Simulation summary

Q: What does r2SCAN+rVV10 give for restructured a-SiO₂ terminated by free OH after adsorption of 5.5 HCl molecules per nm² (1.45 nm² cell) (remark: a rebuilt layer, which a real surface needn't reach; from a provisional projection; one patch of a glass that a learned potential made)?
A: The mean Cl-Si ICOHP (added Cl bonded to 1 Si) is -8.14 eV and the mean Cl-Si bond order ICOBI (added Cl bonded to 1 Si) is 0.91.

Q: What does r2SCAN+rVV10 give for HCl-dosed-and-adsorbed Si(100)(2×1)-H (one H atop each dimer atom, 1.7 HCl taken up per nm²) (1.18 nm² cell) (remark: a rebuilt layer, which a real surface needn't reach; from a provisional projection)?
A: The mean Cl-Si ICOHP (added Cl bonded to 1 Si) is -6.96 eV and the mean Cl-Si bond order ICOBI (added Cl bonded to 1 Si) is 0.88.

Q: What does r2SCAN+rVV10 give for 4H-SiC(0001), with one H on each top Si atom, after adsorbing 4.1 HCl per nm² (0.98 nm² cell) (remark: a rebuilt layer, which a real surface needn't reach; from a provisional projection; on the hexagonally stacked one of this polytype's two terraces)?
A: The mean Cl-Si ICOHP (added Cl bonded to 1 Si) is -7.38 eV and the mean Cl-Si bond order ICOBI (added Cl bonded to 1 Si) is 0.87.

Q: What does r2SCAN+rVV10 give for initially bare β-Si3N4(10-10), after adsorbing 6.8 HCl per nm² (1.32 nm² cell) (remark: a rebuilt layer, which a real surface needn't reach; from a provisional projection)?
A: The mean Cl-Si ICOHP (added Cl bonded to 1 Si) is -7.42 eV and the mean Cl-Si bond order ICOBI (added Cl bonded to 1 Si) is 0.85.